Simulation summary

orthorhombic tantalum(V) oxide in Cmmm, No. 65, +3% [001] uniaxial strain
functional: PET-OMat-S+D3(BJ) (machine-learned potential)
E$_{strain}$: 25.34 meV atom⁻¹
axial stress under uniaxial loading (tensile positive): 18.55 GPa

MoSi in P213, +2.4% biaxial strain in the (110) plane
functional: SevenNet-0 (machine-learned potential)
E$_{strain}$: 9.413 meV atom⁻¹
average of the two in-plane principal stresses (tension taken as positive): 4.237 GPa

Mg5ZnO6 in C2/m, -1.2% biaxial strain in the (001) plane
functional: PET-OMAD-S (machine-learned potential)
E$_{strain}$: 2.901 meV atom⁻¹
average of the two in-plane principal stresses (tension taken as positive): -4.177 GPa

CuAu-I ordered InGaAs$_{2}$ in P$\bar{4}$m2, No. 115, biaxial ε$_{∥}$ = -0.75%, (001) plane
functional: revPBE
E$_{strain}$: 0.888 meV atom⁻¹
average of the two in-plane principal stresses (tension taken as positive): -0.629 GPa

rhombohedral In$_{4}$P$_{2}$AsSb in R3m, No. 160, (0001) in-plane biaxial strain of +1.6%, no out-of-plane cell relaxation
functional: PET-MAD-S 1.6 (machine-learned potential)
E$_{strain}$: 5.854 meV atom⁻¹
average of the two in-plane principal stresses (tension taken as positive): 1.985 GPa

monoclinic Ti$_{3}$CN$_{2}$ in C2/m, No. 12, (001) in-plane biaxial strain of -3%, no out-of-plane cell relaxation
functional: PET-OMat-S (machine-learned potential)
E$_{strain}$: 37.43 meV atom⁻¹
average of the two in-plane principal stresses (tension taken as positive): -21.82 GPa

α-Si3N4 in P31c, +3% biaxial strain in the (0001) plane, other dimensions held
functional: GFN1-xTB (tight binding)
E$_{strain}$: 26.53 meV atom⁻¹
average of the two in-plane principal stresses (tension taken as positive): 11.80 GPa

monoclinic CuGaW$_{2}$O$_{8}$ in P2, No. 3, +2.25% shear deformation between [001] and [010]
functional: PBEsol
E$_{strain}$: 1.285 meV atom⁻¹
shear stress component: 1.711 GPa

AuBr in P42/ncm, -2.25% uniaxial strain along [100]
functional: PBE+D3(BJ)
E$_{strain}$: 0.640 meV atom⁻¹
axial stress under uniaxial loading (tensile positive): -0.354 GPa

orthorhombic Mn$_{2}$Fe$_{3}$Pt$_{4}$Ni$_{3}$ in Amm2, No. 38, uniaxial strain ∥ [001]: +3%, transverse dimensions constant
functional: MACE-MPA-0 (machine-learned potential)
E$_{strain}$: 11.68 meV atom⁻¹
axial stress under uniaxial loading (tensile positive): 8.803 GPa

quartz (silicon(IV) oxide) in P3$_{1}$21, No. 152, biaxial ε$_{∥}$ = +1%, (11$\bar{2}$0) plane
functional: PBE
E$_{strain}$: 0.622 meV atom⁻¹
average of the two in-plane principal stresses (tension taken as positive): 1.032 GPa

hexagonal CsVBr$_{3}$ in P6$_{3}$/mmc, No. 194, biaxial ε$_{∥}$ = +3%, (10$\bar{1}$0) plane
functional: SevenNet-l3i5 (machine-learned potential)
remark: not the ground state
E$_{strain}$: 4.347 meV atom⁻¹
average of the two in-plane principal stresses (tension taken as positive): 0.655 GPa